formula; symmetry; case; method; result
4H-silicon carbide; -; chlorine-carbon pair (Cl_{C}–C_{Si}), 4H polytype, charge +2, spin 1/2, on the hexagonal site of Si and the quasi-cubic site of C, about Cs symmetry, nucleus: Cl with 3 Si at 2.22 to 2.27 Å and 1 C at 2.53 Å, part of the defect, 2.53 Å from the atom with the most spin; HSE06; "quadrupole coupling eQVzz/h of ³⁵Cl 25.3 MHz; field-gradient asymmetry η 0.08; net spin on the atom (in its Voronoi cell) 0.023 electrons; net s spin on the atom (in its PAW sphere) 0.006 electrons; net p spin on the atom (in its PAW sphere) 0.005 electrons; net d spin on the atom (in its PAW sphere) 0.003 electrons"
monoclinic zirconium dioxide; P21/c; chlorine-aluminum pair (Cl_{O}–Al_{Zr}), charge -1, spin 1/2, on the O site with 3 Zr at a mean 2.09 Å, about C1 symmetry, nucleus: Cl with 1 Al at 2.33 Å and 2 Zr at 2.52 to 2.53 Å, part of the defect, 2.52 Å from the atom with the most spin; PBEsol on HSE06 geometries; "quadrupole coupling eQVzz/h of ³⁵Cl -15.8 MHz; net spin on the atom (in its Voronoi cell) 0.009 electrons"